Computed values

TlIn2WO3F3 (R3, rhombohedral) by DFT-r2SCAN → electron band mass 0.59 m₀